crystal & case & method & remark & Gibbs adsorption energy within the harmonic approximation at 200 °C and 10 Pa [eV] & Gibbs adsorption energy within the harmonic approximation at 300 °C and 10 Pa [eV] & Gibbs adsorption energy within the harmonic approximation at 400 °C and 10 Pa [eV] \\
\hline
Al(CH3CH(CH2)CH3)2F adsorbed on Al/Rh-terminated RhAl(110) & - & r2SCAN+rVV10//rev-vdW-DF2 & the same calculation in rev-vdW-DF2 missed its lab check on binding energies & -0.94 & -0.63 & -0.32 \\
CO/Ir(111) & - & rev-vdW-DF2 & this method missed its lab check on binding energies & -1.01 & -0.77 & -0.54 \\
MoCl$_{4}$* on Si-terminated Mo$_{5}$Si$_{3}$(110) & - & rev-vdW-DF2 & this method missed its lab check on binding energies; a bond is so stretched that an adsorbate may be little more than its pieces; some starts fell apart, so it may be short-lived & -2.14 & -1.84 & -1.55 \\
SiCl$_{2}$ on δ-Ni$_{2}$Si(100), Ni-terminated, in the b < a < c axis setting & - & optB88-vdW//rev-vdW-DF2 & the same calculation in rev-vdW-DF2 missed its lab check on binding energies & -1.24 & -0.98 & -0.72 \\
AlF$_{3}$/W(110) & - & r2SCAN+rVV10//rev-vdW-DF2 & the same calculation in rev-vdW-DF2 missed its lab check on binding energies & -1.11 & -0.86 & -0.61 \\
H$_{2}$O adsorbed on the silicon-terminated (021) face of the C49 polymorph of TiSi$_{2}$ (a axis shortest, b axis longest) & - & optB88-vdW//rev-vdW-DF2 & the same calculation in rev-vdW-DF2 missed its lab check on binding energies & 0.69 & 0.90 & 1.11 \\
O2 adsorbed on Ru(10-15) & - & RPBE//rev-vdW-DF2 & the same calculation in rev-vdW-DF2 missed its lab check on binding energies; some starts fell apart, so it may be short-lived & -1.05 & -0.81 & -0.57 \\
Al(CH3CH(CH2)CH3)2(CH3CH(CH3)O) adsorbed on Al-terminated γ-TiAl(110) & - & r2SCAN+rVV10//rev-vdW-DF2 & the same calculation in rev-vdW-DF2 missed its lab check on binding energies; some starts fell apart, so it may be short-lived; the slab's lower magnetic state isn't used & -0.70 & -0.38 & -0.06 \\
adsorbed TiI₄ on Al-terminated Al₃Ti(110) & - & RPBE//rev-vdW-DF2 & the same calculation in rev-vdW-DF2 missed its lab check on binding energies & 0.34 & 0.61 & 0.89 \\
CuI adsorbed on Cu(111) & - & r2SCAN+rVV10//rev-vdW-DF2 & the same calculation in rev-vdW-DF2 missed its lab check on binding energies & -1.93 & -1.69 & -1.46 \\
Hhfac adsorbed on Al-terminated θ-CuAl2(001) & Hhfac: hexafluoroacetylacetone (enol) & rev-vdW-DF2 & this method missed its lab check on binding energies & -1.51 & -1.20 & -0.89 \\
adsorbed CH$_{3}$CH$_{2}$CH$_{3}$ on the Si-terminated (011) surface of MnP-type RhSi (axis convention b < a < c) & - & r2SCAN+rVV10//rev-vdW-DF2 & the same calculation in rev-vdW-DF2 missed its lab check on binding energies & 0.66 & 0.87 & 1.08 \\
Al(CH$_{3}$)Cl$_{2}$ on the Al/Ir-terminated (110) surface of IrAl & - & optB88-vdW//rev-vdW-DF2 & the same calculation in rev-vdW-DF2 missed its lab check on binding energies & -0.61 & -0.34 & -0.08 \\
SiBr$_{2}$ adsorbate on the Si termination of hexagonal MoSi$_{2}$(10$\bar{1}$1) & - & optB88-vdW//rev-vdW-DF2 & the same calculation in rev-vdW-DF2 missed its lab check on binding energies; some starts fell apart, so it may be short-lived & -1.08 & -0.82 & -0.56 \\
SiH2I2 adsorbed on Si-terminated tetragonal WSi2(112) & - & rev-vdW-DF2 & this method missed its lab check on binding energies & 0.66 & 0.91 & 1.17 \\
MoO2 adsorbed on Mo(321) & - & r2SCAN+rVV10//rev-vdW-DF2 & the same calculation in rev-vdW-DF2 missed its lab check on binding energies & -6.56 & -6.27 & -5.97 \\
AlClF$_{2}$* on Al-terminated Al$_{3}$Ta(110) & - & RPBE//rev-vdW-DF2 & the same calculation in rev-vdW-DF2 missed its lab check on binding energies & -0.44 & -0.17 & 0.09 \\
HMe-amd adsorbed on Al/Co-terminated CoAl(110) & HMe-amd: N,N'-dimethylacetamidine & optB88-vdW//rev-vdW-DF2 & the same calculation in rev-vdW-DF2 missed its lab check on binding energies & -0.21 & 0.12 & 0.44 \\
CH$_{3}$CH$_{2}$CH$_{3}$ on the N/Ti-terminated (100) surface of TiN & - & r2SCAN+rVV10//rev-vdW-DF2 & the same calculation in rev-vdW-DF2 missed its lab check on binding energies & 0.67 & 0.89 & 1.11 \\
SiF3I adsorbed on Ru/Si-terminated CsCl-type RuSi(110) & - & rev-vdW-DF2 & this method missed its lab check on binding energies & 0.71 & 0.95 & 1.18 \\
CO/Co(0001) & - & RPBE//rev-vdW-DF2 & the same calculation in rev-vdW-DF2 missed its lab check on binding energies & -0.09 & 0.13 & 0.36 \\
AlH2(N(CH3)2) adsorbed on Al/Sc-terminated Al3Sc(111) & - & optB88-vdW//rev-vdW-DF2 & the same calculation in rev-vdW-DF2 missed its lab check on binding energies & -0.68 & -0.40 & -0.13 \\
POF$_{3}$/Rh(111) & - & optB88-vdW//rev-vdW-DF2 & the same calculation in rev-vdW-DF2 missed its lab check on binding energies; some starts fell apart, so it may be short-lived & 0.73 & 0.98 & 1.23 \\
Si$_{3}$H$_{8}$ adsorbed on the (010) surface of ScSi with mixed Sc/Si termination (lattice parameters c < a < b) & - & RPBE//rev-vdW-DF2 & the same calculation in rev-vdW-DF2 missed its lab check on binding energies; some starts fell apart, so it may be short-lived & 0.50 & 0.82 & 1.14 \\
BH3 adsorbed on Ni(111) & - & optB88-vdW//rev-vdW-DF2 & the same calculation in rev-vdW-DF2 missed its lab check on binding energies & -0.93 & -0.68 & -0.44 \\
N2 adsorbed on Mo/N-terminated β-Mo2N(001) & - & optB88-vdW//rev-vdW-DF2 & the same calculation in rev-vdW-DF2 missed its lab check on binding energies & -0.15 & 0.10 & 0.35 \\
SiH$_{3}$Cl on the Ni/Si-terminated (111) surface of NiSi & - & r2SCAN+rVV10//rev-vdW-DF2 & the same calculation in rev-vdW-DF2 missed its lab check on binding energies & 0.70 & 0.91 & 1.12 \\
Al(CH3CH(CH2)CH3)2(Me-amd) adsorbed on Al-terminated RuAl(100) & Me-amd: N,N'-dimethylacetamidinate & rev-vdW-DF2 & this method missed its lab check on binding energies & -0.16 & 0.19 & 0.54 \\
CH$_{2}$CHNCH$_{2}$* on Si-terminated NiSi$_{2}$(111) & - & rev-vdW-DF2 & this method missed its lab check on binding energies & -0.51 & -0.22 & 0.07 \\
cyclo[CH(SiH$_{3}$)CHCHCHCH](ads) on CoSi(100), Co/Si-terminated & - & r2SCAN+rVV10//rev-vdW-DF2 & the same calculation in rev-vdW-DF2 missed its lab check on binding energies; some starts fell apart, so it may be short-lived; the slab's lower magnetic state isn't used & -1.01 & -0.72 & -0.43 \\
cyclo[CH(CH$_{2}$CH$_{3}$)CH$_{2}$CH$_{2}$CH$_{2}$CH$_{2}$](ads) on CoSi$_{2}$(110), Co/Si-terminated & - & rev-vdW-DF2 & this method missed its lab check on binding energies & 0.59 & 0.85 & 1.12 \\
SiBr$_{3}$CH$_{3}$* on Si-terminated TaSi$_{2}$(10$\bar{1}$2) & - & optB88-vdW//rev-vdW-DF2 & the same calculation in rev-vdW-DF2 missed its lab check on binding energies & 0.66 & 0.92 & 1.17 \\